First-principles data

amorphous Al2O3 with 7.2 OH per nm², reaction O-[C4H12NSi]* + MoF6 → O-MoF5* + [C4H12NSi]F at a full inhibitor layer of bis(dimethylamino)dimethylsilane (bound by SiMe2(NMe2)2 + H* → SiC4H12N* + C2H7N; 1.8 per nm²), 1.11 nm² cell, gas at 10 Pa
functional: transition-state theory on optB88-vdW//r²SCAN+rVV10
remark: not checked against measurements; an unconfirmed saddle; one patch of a glass that a learned potential made; the slab has a lower form; with estimated vibrations
log10 of the site-normalized net reaction rate in s⁻¹ at 250 °C, with competing channels neglected: -0.5
log10 of the site-normalized net reaction rate in s⁻¹ at 400 °C, with competing channels neglected: -0.6
log10 of the site-normalized net reaction rate in s⁻¹ at 550 °C, with competing channels neglected: -0.5

clean Ru(0001) surface, reaction Hf(NMe2)4 → C8H23HfN4* + H* (by C-H scission; Hf(NMe2)4 = tetrakis(dimethylamido)hafnium) at a full inhibitor layer of CF3COOH (bound by CF3COOH → C2O2F3* + ½ H2; 6.3 per nm²), surface cell area 1.57 nm², p = 10 Pa
functional: transition-state theory on optB88-vdW//r²SCAN+rVV10
remark: not checked against measurements; a higher saddle may lie on the way; assumes that the H is carried off; other bonds change too; the adsorbed precursor is ionized, so this holds only at about one per cell; the inhibitors move aside, over an unknown barrier; with estimated vibrations
log10 of the site-normalized net reaction rate in s⁻¹ at 150 °C, with competing channels neglected: -33.2
log10 of the site-normalized net reaction rate in s⁻¹ at 250 °C, with competing channels neglected: -28.2
log10 of the site-normalized net reaction rate in s⁻¹ at 350 °C, with competing channels neglected: -24.7

clean (100) surface of TiN, reaction [C2F3O2]* + MoCl5 → Cl* + [C2F3O2]MoCl4* at a full inhibitor layer of CF3COOH (bound by CF3COOH → C2O2F3* + ½ H2; 5.6 per nm²), surface cell area 1.78 nm², p = 10 Pa
functional: transition-state theory on optB88-vdW//r²SCAN+rVV10
remark: not checked against measurements; from a constrained structure, not a true saddle; the final products' energy is unknown; with estimated vibrations
log10 of the site-normalized net reaction rate in s⁻¹ at 250 °C, with competing channels neglected: -37.6
log10 of the site-normalized net reaction rate in s⁻¹ at 400 °C, with competing channels neglected: -29.7
log10 of the site-normalized net reaction rate in s⁻¹ at 550 °C, with competing channels neglected: -24.7

a-Si$_3$N$_4$ with 4.3 NH$_2$/nm² and 4.3 NH/nm², reaction Mo(MeCp)(CO)2(NO) → Mo(MeCp)(CO)(NO)* + CO (Mo(MeCp)(CO)2(NO) = dicarbonyl(methylcyclopentadienyl)(nitrosyl)molybdenum) at a full inhibitor layer of acetylacetone (enol) (bound by Hacac + NH2* → C5H7O2* + NH3; 3.4 per nm²), less one molecule per cell,, surface cell area 1.16 nm², p = 10 Pa
functional: transition-state theory on rev-vdW-DF2//r²SCAN+rVV10
remark: not checked against measurements; an unconfirmed saddle; its edge-sharing tetrahedra may be unusually reactive; one patch of a glass that a learned potential made; the slab has a lower form; with estimated vibrations
log10 of the site-normalized net reaction rate in s⁻¹ at 150 °C, with competing channels neglected: -23.9
log10 of the site-normalized net reaction rate in s⁻¹ at 250 °C, with competing channels neglected: -19.7
log10 of the site-normalized net reaction rate in s⁻¹ at 350 °C, with competing channels neglected: -16.8

amorphous SiO$_2$ with 4.1 OH/nm², reaction [C4H9O3P]H* + MoO2Cl2 → [C4H9O3P]MoO2Cl* + HCl at a full inhibitor layer of butylphosphonic acid (bound by BuPO3H2 + OH* → PC4H10O3* + H2O; 3.4 per nm²), less one molecule per cell,, surface cell area 1.45 nm², p = 10 Pa
functional: transition-state theory on ωB97M-V//r²SCAN+rVV10
remark: not checked against measurements; a chelated product may be lower; one patch of a glass that a learned potential made; the slab has a lower form; with estimated vibrations
log10 of the site-normalized net reaction rate in s⁻¹ at 250 °C, with competing channels neglected: 4.2
log10 of the site-normalized net reaction rate in s⁻¹ at 400 °C, with competing channels neglected: 3.9
log10 of the site-normalized net reaction rate in s⁻¹ at 550 °C, with competing channels neglected: 3.6

clean W(110) surface, reaction C6H18NSi2* + H2O → SiMe3(NHSiMe3) + OH* at a full inhibitor layer of hexamethyldisilazane (bound by SiMe3(NHSiMe3) → Si2C6H18N* + ½ H2; 2.0 per nm²), surface cell area 1.48 nm², p = 10 Pa
functional: transition-state theory on optB88-vdW//r²SCAN+rVV10
remark: r2SCAN+rVV10 missed its lab check on layers' densities and losses; a higher saddle may lie on the way; includes a rearrangement of the surface; some of the layer's molecules broke further as it was packed; the loss may only thin the layer
log10 of the site-normalized net reaction rate in s⁻¹ at 150 °C, with competing channels neglected: 2.7
log10 of the site-normalized net reaction rate in s⁻¹ at 250 °C, with competing channels neglected: 2.7
log10 of the site-normalized net reaction rate in s⁻¹ at 350 °C, with competing channels neglected: 2.8
log10 of the site-normalized net reaction rate in s⁻¹ at 450 °C, with competing channels neglected: 2.9

wurtzite CoO(0001) with 5.7 bridging OH per nm² (a model of cobalt's native oxide), reaction [C6H5N]H* + HfCl4 → [C6H5N]HfCl3* + HCl at a full inhibitor layer of aniline (bound by aniline + OH* → C6H6N* + H2O; 3.6 per nm²), 1.40 nm² cell, gas at 10 Pa
functional: transition-state theory on optB88-vdW//r²SCAN+rVV10
remark: not checked against measurements; from a constrained structure, not a true saddle; other bonds change too; the products lie above the transition state; this method nearly closes the oxide's gap; with estimated vibrations
log10 of the site-normalized net reaction rate in s⁻¹ at 150 °C, with competing channels neglected: -31.7
log10 of the site-normalized net reaction rate in s⁻¹ at 250 °C, with competing channels neglected: -22.7
log10 of the site-normalized net reaction rate in s⁻¹ at 350 °C, with competing channels neglected: -16.6

amorphous HfO$_2$ with 6.7 OH/nm², reaction Hf(NMe2)4 → HfC8H24N4(H)* (in which the surface's O-H bond parts, with what it took from the surface in brackets; Hf(NMe2)4 = tetrakis(dimethylamido)hafnium) at a full inhibitor layer of ethanol (bound by EtOH + OH* → C2H5O* + H2O; 5.9 per nm²), surface cell area 1.19 nm², p = 10 Pa
functional: transition-state theory on rev-vdW-DF2//r²SCAN+rVV10
remark: not checked against measurements; a product has no bond to the surface, and might desorb; one patch of a glass that a learned potential made; the product can fall back, so it assumes a further step that takes 1 s; with estimated vibrations
log10 of the site-normalized net reaction rate in s⁻¹ at 150 °C, with competing channels neglected: -36.6
log10 of the site-normalized net reaction rate in s⁻¹ at 250 °C, with competing channels neglected: -33.6
log10 of the site-normalized net reaction rate in s⁻¹ at 350 °C, with competing channels neglected: -31.5

amorphous MoO$_3$ with an OH density of 4.1 nm⁻², as a model of native Mo oxide, reaction O-[C6H11]* + MoCl5 → O-MoCl4* + [C6H11]Cl at a full inhibitor layer of 3-hexyne (bound by hexyne + H* → C6H11*; 2.7 per nm²), surface cell area 1.46 nm², p = 10 Pa
functional: transition-state theory on HSE06-D3(BJ)//r²SCAN+rVV10
remark: not checked against measurements; a structure isn't fully relaxed; from a constrained structure, not a true saddle; one patch of a glass that a learned potential made; with estimated vibrations
log10 of the site-normalized net reaction rate in s⁻¹ at 250 °C, with competing channels neglected: -22.4
log10 of the site-normalized net reaction rate in s⁻¹ at 400 °C, with competing channels neglected: -17.7
log10 of the site-normalized net reaction rate in s⁻¹ at 550 °C, with competing channels neglected: -14.7

clean Mo(110) surface, reaction Mo(PhEt)2 → C16H19Mo* + H* (by C-H scission; Mo(PhEt)2 = bis(ethylbenzene)molybdenum) at a full inhibitor layer of aniline (bound by aniline → C6H6N* + ½ H2; 2.6 per nm²), less one molecule per cell,, surface cell area 1.54 nm², p = 10 Pa
functional: transition-state theory on optB88-vdW//r²SCAN+rVV10
remark: not checked against measurements; a spectator ligand has slipped on or left its metal; a structure isn't fully relaxed; with estimated vibrations
log10 of the site-normalized net reaction rate in s⁻¹ at 150 °C, with competing channels neglected: 4.2
log10 of the site-normalized net reaction rate in s⁻¹ at 250 °C, with competing channels neglected: 4.1
log10 of the site-normalized net reaction rate in s⁻¹ at 350 °C, with competing channels neglected: 4.1

amorphous WO$_3$ with 4.1 OH/nm² (model of the native oxide on W), reaction O-H* + MoO2Cl2 → O-MoO2Cl* + HCl at a full inhibitor layer of acetic acid (bound by AcOH + OH* → C2H3O2* + H2O; 3.4 per nm²), surface cell area 1.46 nm², p = 10 Pa
functional: transition-state theory on ωB97M-V//r²SCAN+rVV10
remark: not checked against measurements; an unconfirmed saddle; one patch of a glass that a learned potential made; with estimated vibrations
log10 of the site-normalized net reaction rate in s⁻¹ at 250 °C, with competing channels neglected: -5.6
log10 of the site-normalized net reaction rate in s⁻¹ at 400 °C, with competing channels neglected: -4.6
log10 of the site-normalized net reaction rate in s⁻¹ at 550 °C, with competing channels neglected: -3.8

Si(110), with one H on each top Si atom, reaction Si-H* + PCl3 → Si-PCl2* + HCl, 1.25 nm² cell, gas at 10 Pa
functional: transition-state theory on optB88-vdW//r²SCAN+rVV10
remark: r2SCAN+rVV10 missed its lab check on sticking probabilities; with estimated vibrations
log10 of the site-normalized net reaction rate in s⁻¹ at 150 °C, with competing channels neglected: -16.7
log10 of the site-normalized net reaction rate in s⁻¹ at 250 °C, with competing channels neglected: -13.4
log10 of the site-normalized net reaction rate in s⁻¹ at 350 °C, with competing channels neglected: -11.1
log10 of the site-normalized net reaction rate in s⁻¹ at 450 °C, with competing channels neglected: -9.4

clean Pt(111) surface, reaction Ru(tmm)(CO)3 → Ru(tmm)(CO)2* + CO* (Ru(tmm)(CO)3 = tricarbonyl(trimethylenemethane)ruthenium) at a full inhibitor layer of bis(dimethylamino)dimethylsilane (bound by SiMe2(NMe2)2 → SiC6H17N2* + ½ H2; 1.2 per nm²), surface cell area 1.67 nm², p = 10 Pa
functional: transition-state theory on r²SCAN+rVV10
remark: not checked against measurements; with estimated vibrations
log10 of the site-normalized net reaction rate in s⁻¹ at 150 °C, with competing channels neglected: 4.2
log10 of the site-normalized net reaction rate in s⁻¹ at 250 °C, with competing channels neglected: 4.2
log10 of the site-normalized net reaction rate in s⁻¹ at 350 °C, with competing channels neglected: 4.1

clean Cu(111) surface, reaction HfCpCl3 → Hf(C5H5)Cl2* + Cl* (HfCpCl3 = trichloro(cyclopentadienyl)hafnium) at a full inhibitor layer of butanethiol (bound by BuSH → C4H9S* + ½ H2; 6.1 per nm²), less one molecule per cell,, surface cell area 1.48 nm², p = 10 Pa
functional: transition-state theory on rev-vdW-DF2//r²SCAN+rVV10
remark: not checked against measurements; a product has no bond to the surface, and might desorb; the product can fall back, so it assumes a further step that takes 1 s; with estimated vibrations
log10 of the site-normalized net reaction rate in s⁻¹ at 150 °C, with competing channels neglected: -30.2
log10 of the site-normalized net reaction rate in s⁻¹ at 250 °C, with competing channels neglected: -25.1
log10 of the site-normalized net reaction rate in s⁻¹ at 350 °C, with competing channels neglected: -23.1

amorphous Ta2O5 with 4.7 OH per nm², reaction Ru(tmm)(CO)3 → Ru(tmm)(CO)2* + CO (Ru(tmm)(CO)3 = tricarbonyl(trimethylenemethane)ruthenium) at a full inhibitor layer of aniline (bound by aniline + OH* → C6H6N* + H2O; 3.9 per nm²), 1.27 nm² cell, gas at 10 Pa
functional: transition-state theory on rev-vdW-DF2//r²SCAN+rVV10
remark: not checked against measurements; from a constrained structure, not a true saddle; one patch of a glass that a learned potential made; the final products' energy is unknown; the slab has a lower form; with estimated vibrations
log10 of the site-normalized net reaction rate in s⁻¹ at 150 °C, with competing channels neglected: -46.9
log10 of the site-normalized net reaction rate in s⁻¹ at 250 °C, with competing channels neglected: -38.1
log10 of the site-normalized net reaction rate in s⁻¹ at 350 °C, with competing channels neglected: -32.1

monoclinic ZrO$_2$($\bar{1}$11), hydroxylated (4.5 bridging OH per nm²), reaction MoCl5 → MoCl4* + Cl*, surface cell area 1.33 nm², p = 10 Pa
functional: transition-state theory on HSE06-D3(BJ)//r²SCAN+rVV10
remark: r2SCAN+rVV10 missed its lab check on sticking probabilities; an unconfirmed saddle; includes a rearrangement of the surface; other bonds change too; the product can fall back, so it assumes a further step that takes 1 s; the saddle may be that of another motion; with estimated vibrations
log10 of the site-normalized net reaction rate in s⁻¹ at 150 °C, with competing channels neglected: 3.4
log10 of the site-normalized net reaction rate in s⁻¹ at 250 °C, with competing channels neglected: 2.8
log10 of the site-normalized net reaction rate in s⁻¹ at 350 °C, with competing channels neglected: 2.3
log10 of the site-normalized net reaction rate in s⁻¹ at 450 °C, with competing channels neglected: 2.0